Calculated properties

When anatase hafnium oxide (#141) is calculated with hybrid DFT (HSE06), the net moment is 0.00 μB/atom.